Task: estimate the HSE06+D3(BJ) result for PtVSe3Te (Cm) (ε_biax = +3% in the (100) plane).
Answer: theoretical VBM–CBM gap 0.00 eV

As measured, unstrained BeTe (F-43m) has a band gap of 2.8 eV (indirect).
Task: estimate the PBEsol result for zinc blende BeTe (ε_biax = +1.6% in the (111) plane).
Answer: theoretical VBM–CBM gap 1.77 eV

Task: estimate the PBEsol result for GaBaBO4 (Pnma).
Answer: theoretical VBM–CBM gap 3.75 eV

Q: What does rVV10 give for C10H14O4Pt (P-1) (ε_biax = -1.6% in the (001) plane)?
A: The theoretical VBM–CBM gap is 2.18 eV.

Task: estimate the HSE06+D3 result for C10H8As3O6Ta (C2).
Answer: theoretical VBM–CBM gap 2.72 eV

Q: What does r2SCAN+D3(BJ) give for As8Te3 (R-3m) (at 0.5 GPa)?
A: The theoretical VBM–CBM gap is 0.00 eV.

Task: estimate the HSE06 result for Pb4CdS3Se2 (I4/mmm).
Answer: theoretical VBM–CBM gap 1.32 eV

Task: estimate the HSE06 result for CoV11 (Immm) (uniaxial [001] strain of +2.4%).
Answer: theoretical VBM–CBM gap 0.00 eV

As measured, TiSi (Pnma) has a band gap of 0 eV (metallic, no gap).
Q: What does HSE06 give for TiSi (P4/mmm)?
A: The theoretical VBM–CBM gap is 0.00 eV.

Q: What does PBEsol+DMFT give for MnAgF6 (R-3) (on the lattice of ReAgF6)?
A: The theoretical VBM–CBM gap is 0.00 eV.

Task: estimate the CAM-B3LYP result for CdRb2GeTe4 (I-42m).
Answer: theoretical VBM–CBM gap 4.02 eV

Q: What does OFR2 give for YCuZnIn2 (I4mm)?
A: The theoretical VBM–CBM gap is 0.00 eV.